Task: estimate the r²SCAN result for interstitial B in wurtzite GaN [P63mc] (remark: the spin is unsure; a lower state may be missing).
Answer: N_unpaired (q = +3) 0.0, N_unpaired (q = +1) 0.0, N_unpaired (q = 0) 1, N_unpaired (q = -1) 0.0 and B local moment for q = 0 (PAW sphere) 0.13 μ_B

Task: estimate the r²SCAN result for Si on F's site in CaF2 [Fm-3m] (remark: the spin is unsure).
Answer: N_unpaired (q = +5) 0.0, N_unpaired (q = +3) 0.0, N_unpaired (q = +2) 1, N_unpaired (q = +1) 0.0, N_unpaired (q = 0) 1 and N_unpaired (q = -1) 2

Task: estimate the r²SCAN result for In at the W position in monoclinic WO3 [P2_1/c, No. 14].
Answer: N_unpaired (q = +1) 0.0, N_unpaired (q = 0) 1, N_unpaired (q = -1) 0.0 and N_unpaired (q = -3) 0.0

Task: estimate the r²SCAN result for interstitial Ni in orthorhombic Si2ON2 [Cmc2_1, No. 36] (remark: a lower state may be missing).
Answer: N_unpaired (q = +2) 2, N_unpaired (q = +1) 1, N_unpaired (q = 0) 0.0, N_unpaired (q = -1) 1, N_unpaired (q = -2) 0.0 and Ni local moment for q = +2 (PAW sphere) 1.62 μ_B

Task: estimate the r²SCAN result for Fe at the Zr position in monoclinic ZrO2.
Answer: N_unpaired (q = +2) 4, N_unpaired (q = +1) 3, N_unpaired (q = 0) 4, N_unpaired (q = -1) 5, N_unpaired (q = -2) 4 and Fe local moment for q = +2 (PAW sphere) 2.56 μ_B

Q: What does r²SCAN give for Rh at the Sn position in cassiterite (SnO2) (remark: the spin is unsure)?
A: The N_unpaired (q = +1) is 2, the N_unpaired (q = 0) is 1, the N_unpaired (q = -1) is 0.0, the Rh local moment for q = +1 (PAW sphere) is 1.11 μ_B and the Rh local moment for q = 0 (PAW sphere) is 0.68 μ_B.

Q: What does r²SCAN give for interstitial Ru in 4H-SiC (remark: the spin is unsure; a lower state may be missing)?
A: The N_unpaired (q = +2) is 0.0, the N_unpaired (q = +1) is 1, the N_unpaired (q = 0) is 0.0, the N_unpaired (q = -1) is 1, the N_unpaired (q = -2) is 0.0 and the Ru local moment for q = +1 (PAW sphere) is 0.47 μ_B.

Q: What does r²SCAN give for Ta on Ge's site in zinc-blende GeSi [F-43m] (remark: the spin is unsure)?
A: The N_unpaired (q = +1) is 0.0, the N_unpaired (q = 0) is 1, the N_unpaired (q = -1) is 2, the Ta local moment for q = 0 (PAW sphere) is 0.55 μ_B and the Ta local moment for q = -1 (PAW sphere) is 0.96 μ_B.

Q: What does r2SCAN+rVV10 give for Ni at the Ga position in zincblende GaSb?
A: The N_unpaired (q = 0) is 1, the N_unpaired (q = -1) is 0.0 and the N_unpaired (q = -2) is 1.

Q: What does r²SCAN give for Sb at the Al position in wurtzite AlN?
A: The N_unpaired (q = +2) is 0.0, the N_unpaired (q = +1) is 1, the N_unpaired (q = 0) is 0.0, the N_unpaired (q = -1) is 1, the N_unpaired (q = -2) is 0.0 and the Sb local moment for q = +1 (PAW sphere) is 0.15 μ_B.

Task: estimate the r²SCAN result for O at the N position in cubic BN [F-43m, No. 216].
Answer: N_unpaired (q = +1) 0.0 and N_unpaired (q = 0) 1

Q: What does r2SCAN+rVV10 give for Sb at the Al position in cubic In3AlAs4 [P-43m, No. 215] (an ordered alloy)?
A: The N_unpaired (q = +2) is 0.0, the N_unpaired (q = +1) is 1, the N_unpaired (q = 0) is 0.0 and the Sb local moment for q = +1 (PAW sphere) is 0.08 μ_B.

Task: estimate the r2SCAN+rVV10 result for Ca at the In position in zincblende InP.
Answer: N_unpaired (q = 0) 1, N_unpaired (q = -1) 0.0 and Ca local moment for q = 0 (PAW sphere) 0.03 μ_B

Q: What does r²SCAN give for Zn on Ga's site in β-Ga2O3 [C2/m] (on the 4i site with 4 O neighbours at a mean 1.85 Å)?
A: The N_unpaired (q = 0) is 1 and the N_unpaired (q = -1) is 0.0.

Task: estimate the r²SCAN result for a W substitutional in Ge-I (remark: the spin is unsure).
Answer: N_unpaired (q = 0) 2 and W local moment for q = 0 (PAW sphere) 1.64 μ_B

Task: estimate the r2SCAN+rVV10 result for interstitial B in 2H-MoS2 (remark: the spin is unsure; a lower state may be missing).
Answer: N_unpaired (q = +3) 0.0, N_unpaired (q = +2) 1, N_unpaired (q = +1) 0.0, N_unpaired (q = -1) 0.0, N_unpaired (q = -2) 1 and B local moment for q = +2 (PAW sphere) 0.10 μ_B